DFT results

According to B3LYP-D4/C-PCM, the second transition state in the aqueous cleavage of the Hf-O bond of Hf(OH)3-OHf(OH)3 (a cluster model of HfO2) by acetic acid (3 further explicit waters, etchant at 1 mol/L, a path on which the metal first binds the new group; at this point: H transfer) has a Hf-O distance (bond to the leaving group) of 2.388 Å and a magnitude of the imaginary frequency of 676 cm-1.
According to r2SCAN + SOC + Boltzmann transport with a constant relaxation time, NbPSe (space group Immm, no. 71) (r²SCAN geometry, a < b < c setting) (remark: the same calculation in r2SCAN missed its lab check on Hall coefficients for a constant mean free path; a component's sign depends on the scattering that is assumed; so anisotropic that a polycrystal's value can lie far from the mean) has an ordinary weak-field Hall coefficient at 295 K (negative if electron-like) (field along a) of 2.04 ×10⁻¹⁰ m³/C, an ordinary weak-field Hall coefficient at 295 K (negative if electron-like) (field along b) of -3.50 ×10⁻¹⁰ m³/C, an ordinary weak-field Hall coefficient at 295 K (negative if electron-like) (field along c) of -2.64 ×10⁻¹⁰ m³/C and an ordinary weak-field Hall coefficient at 295 K (negative if electron-like) (averaged over directions) of -1.36 ×10⁻¹⁰ m³/C.
According to r2SCAN+rVV10 on rescaled PBEsol geometries, the [010]-oriented step edge on the aluminum-terminated (100) face of ruthenium monoaluminide (space group Pm-3m, no. 221) (unreconstructed, one layer high, from the vicinal (501) surface with terraces 14.9 Å wide, second lowest-energy edge termination in PBEsol at midway chemical potentials, whose least coordinated atom is Al with 8 neighbours, with 0.5 fewer Al atoms per period than the crystal and its terraces would have) (remark: this method missed its lab check) has a step formation energy per period (chemical potentials midway between the pure elements' limits) of 1191 meV, a step formation energy per length (chemical potentials midway between the pure elements' limits) of 399.7 meV/Å, a step formation energy per period (Ru-rich, at pure Ru's chemical potential) of 841 meV and a step formation energy per period (Al-rich, at pure Al's chemical potential) of 1541 meV.
At the r2SCAN+rVV10 level, ZrO2, polar orthorhombic phase (Pca21) (+1% biaxially strained (111) film, homogeneous polarization reversal along the T-phase path) shows a volume per cation site (at the transition state) of 34.21 Å³ and a computed band gap (at the transition state) of 4.7 eV.